Simulation summary

crystal  symmetry  case  experiment  functional  remark  result
Cu2Co2MoZr3  P4mm  keeping the Ti3MoCo2Cu2 lattice  -  PBEsol+SOC  -  DOS near EF (about ±0.2 eV) 0.605 states/eV per atom
Ta5Au3  P4/mmm  on the lattice of Zr5Au3  -  PBEsol  -  DOS near EF (about ±0.2 eV) 1.347 states/eV per atom
HgAg2SiSTe3  Cm  -  -  r2SCAN  -  directionally averaged hole effective mass (harmonic mean) 0.229 m0; Hill shear modulus 12.31 GPa; Young's modulus (Voigt–Reuss–Hill average) 32.67 GPa; VRH Poisson's ratio 0.328; polycrystalline longitudinal sound velocity 2.811 km s⁻¹
Hf3LiO6  Cm  -  -  MACE-MPA-0 (machine-learned potential)  -  Hill shear modulus 56.48 GPa; Young's modulus (Voigt–Reuss–Hill average) 151.3 GPa; VRH Poisson's ratio 0.340; polycrystalline longitudinal sound velocity 5.227 km s⁻¹; transverse sound velocity vt of the polycrystalline aggregate 2.575 km s⁻¹; ΘD (elastic) 371.4 K
MnFe5Ga4  P4/mmm  -  -  PBEsol  -  atomic volume 12 Å3/atom
InAg3AuNi  P-6m2  -  -  PET-OMat-S (machine-learned potential)  -  formation energy per atom 0.0 eV per atom
trifluorophosphine  Ama2  -  -  DD-RSH-CAM  -  computed band gap Eg 10.9 eV
GaSc2F9  P-3m1  [0001] axis strained uniaxially by -2.4%  -  BEEF-vdW  doubtful  directionally averaged hole effective mass (harmonic mean) 3.329 m0
Ni7PdPtFe3  Fmmm  -  -  PBEsol  -  DOS near EF (about ±0.4 eV) 0.902 states/eV per atom; degree of spin polarisation around EF -58.03 %; highest spin magnetic moment among all atomic sites 3.034 Bohr magnetons
MgZnCe  P6_3/mmc  -  -  r2SCAN  -  magnetization M 0.5 μB per atom
Hf4AlC3  P63/mmc  on the lattice of Hf4InC3  -  PBEsol  -  DOS near EF (about ±0.4 eV) 0.229 states/eV per atom
elpasolite TbKCs2Cl6  -  -  -  r2SCAN  -  computed band gap Eg 1.5 eV
InNiRhMg  F-43m  -  -  PBEsol  -  lowest q = 0 optical phonon frequency ν_opt (minus sign if imaginary) 147.0 cm^-1
chalcopyrite copper aluminium diselenide  -  [001] axis strained uniaxially by -1%  unstrained CuAlSe2 (I-42d): band gap = 2.7 eV  HSE06  -  computed smallest direct gap 2.307 eV; directionally averaged hole effective mass (harmonic mean) 0.473 m0; energy difference ΔE with respect to the unstrained lattice 0.376 meV per atom; uniaxial tensile stress (negative in compression) -0.521 GPa
SnCa2GeO6  I4/m  -  -  PBEsol  -  optical absorption threshold at 10 per micron 3.624 eV; optical reflectance for 589 nm light 14.22 %; real refractive index (589 nm) 2.211; absorption index k at 589 nm 0.000; real refractive index (193 nm) 2.613; absorption index k at 193 nm 0.733
hcp nickel  -  -  Ni (Fm-3m): transverse speed of sound = 3 km/s (isotropic), Debye temperature = 472 K (resistivity)  r2SCAN  -  transverse sound velocity vt of the polycrystalline aggregate 3.115 km s⁻¹; ΘD (elastic) 472.9 K
Al4CuCo5  P4/mmm  at 2.5 gigapascals  -  PBEsol  -  magnetization M 0.1 μB per atom
GaFeMo  I4mm  -  -  PBEsol  doubtful  formation energy per atom -0.1 eV per atom
indium tribromide  -  nanosheet  -  r2SCAN  -  EA 4.1 eV
Hg2Cd2KAs3  R-3m  -  -  r2SCAN  -  formation energy per atom -0.2 eV per atom
Pb2U  Cmmm  -  -  PBEsol  -  atomic volume 26 Å3/atom
Cu2YGeP  I4mm  -  -  MACE-MPA-0 (machine-learned potential)  -  atomic volume 16 Å3/atom
TaLi2O3  Immm  -  -  RPA@r2SCAN  -  formation energy per atom -2.6 eV per atom
AlCo4Nb3  P4/mmm  -  -  PBEsol  -  DOS near EF (about ±0.2 eV) 0.673 states/eV per atom